{"formula": "Cu2CdGeSe2S2", "sg": "C2", "case": "Cd 3d5/2 core level", "xc": "HSE06 hybrid DFT", "EB measured from E_VBM [eV]": 402.45}
{"formula": "W3MoSe8", "sg": "No. 187", "case": "Mo 3d core electrons, reference: molybdenum, in space group 229", "xc": "r2SCAN meta-GGA", "EB measured from E_VBM [eV]": 228.32, "core-level shift [eV]": 0.42, "core-level shift excluding final-state screening [eV]": 0.29, "screening contribution to ΔEB [eV]": 0.13}
{"formula": "trirutile Ta2VO6", "case": "Ta 4f7/2 core electrons", "xc": "r²SCAN+U", "EB measured from E_VBM [eV]": 25.92}
{"formula": "Ga3BN4", "sg": "No. 8", "case": "Ga 2p core electrons, reference: gallium, in space group 64", "xc": "r2SCAN meta-GGA", "EB measured from E_VBM [eV]": 1115.84, "core-level shift [eV]": -0.56, "core-level shift excluding final-state screening [eV]": -2.00, "screening contribution to ΔEB [eV]": 1.44}
{"formula": "Sr2MgGe2O7", "sg": "P-421m", "case": "Sr 3d core level, reference: strontium, in space group 225", "xc": "r2SCAN meta-GGA", "EB measured from E_VBM [eV]": 131.09, "core-level shift [eV]": -3.11, "core-level shift excluding final-state screening [eV]": -5.25, "screening contribution to ΔEB [eV]": 2.14}
{"formula": "sanmartinite (ZnWO4)", "case": "W 4f7/2 core electrons", "xc": "HSE06 hybrid DFT", "EB measured from E_VBM [eV]": 32.26}
{"formula": "La3NbO7", "sg": "No. 63", "case": "La 3d5/2 core electrons", "xc": "HSE06 hybrid DFT", "EB measured from E_VBM [eV]": 826.81}
{"formula": "Ga2GeO5", "sg": "No. 58", "case": "Ga 2p core electrons, reference: gallium, in space group 64", "xc": "r2SCAN meta-GGA", "EB measured from E_VBM [eV]": 1115.49, "core-level shift [eV]": -0.91, "core-level shift excluding final-state screening [eV]": -3.28, "screening contribution to ΔEB [eV]": 2.37}